CuAl2-type FeGe$_2$ by DFT-HSE06 (remark: doubtful: it includes the strain energy of another functional's geometry) -> E$_{form}$ 0.12 eV atom⁻¹
Sb$_3$Al$_5$PAs$_7$ (Pm) by rSCAN (remark: doubtful: it includes the strain energy of another functional's geometry) -> E$_{form}$ -0.21 eV atom⁻¹
TbAgS2 (R-3m) by DFT-r2SCAN -> E$_{form}$ -1.47 eV atom⁻¹
Ta$_6$PtAl$_2$ (P$\bar{6}$2m) by MACE-MPA-0 (machine-learned potential) -> E$_{form}$ -0.19 eV atom⁻¹
Hf$_2$ZnC (P6$_3$/mmc) by DFT-r2SCAN -> E$_{form}$ -0.66 eV atom⁻¹
WMoS$_4$ (Cm) by r2SCAN+rVV10 (remark: doubtful: it includes the strain energy of another functional's geometry) -> E$_{form}$ -1.02 eV atom⁻¹
TlYbBr$_3$ (Pm$\bar{3}$m) by DFT-PBEsol (remark: doubtful: two programs disagree under PBEsol) -> E$_{form}$ -1.66 eV atom⁻¹
CaAuSb (P63mc) by DFT-PBEsol -> E$_{form}$ -0.84 eV atom⁻¹